| Crystal | Symmetry | Method | Result |
|---|---|---|---|
| ZnTaNbO6 | P2_12_12 | DFT (r2SCAN) | rigidity modulus 70.9 GPa; elastic modulus (E) 186 GPa; Poisson's ratio 0.31; mass density 7.06 g/cm^3; bulk modulus 161 GPa; elastic anisotropy (universal index) 0.15 |
| Cs2AgPdBr5 | P4/mmm | r2SCAN+rVV10 | atomic volume 33.4 Å³/atom |
| KZnRhF6 | Imma | DFT (r2SCAN) | shortest Zn–F distance 1.94 Å; shortest Rh–F distance 1.98 Å; shortest K–F distance 2.73 Å |
| La2Rh5InB2 | P4/mbm | DFT (r2SCAN) | shortest Rh–B distance 2.25 Å; shortest La–B distance 2.84 Å; shortest Rh–In distance 2.89 Å |
| NiAs-type nickel bismuthide | P6_3/mmc | DFT (r2SCAN) | elastic stiffness C11 150 GPa; elastic stiffness C12 74.0 GPa; elastic stiffness C13 81.4 GPa; elastic stiffness C33 144 GPa; elastic stiffness C44 52.3 GPa |
| CoGaRhO4 | P4_122 | r2SCAN+U | ab-plane effective electron mass 0.87 m_e; electron effective mass me* along the c direction 15 m_e |
| Rb2MnSnS4 | I-4 | r2SCAN+rVV10 shifted to the HSE06 gap | optical absorption edge at 1 μm⁻¹ (direct transitions only) 2.83 eV; calculated energy difference ΔE (absorption onset minus band gap) 0.00 eV; optical absorption edge at 10 μm⁻¹ (direct transitions only) 3.00 eV; coefficient of direct absorption for 589 nm light 0.00 per μm; theoretical maximum power conversion efficiency of a 0.5 μm thick solar cell from direct absorption 6.6 % |
| Pd2Ag3Au4 | C2/m | DFT (r2SCAN) | shortest Ag–Au distance 2.85 Å; shortest Pd–Au distance 2.86 Å |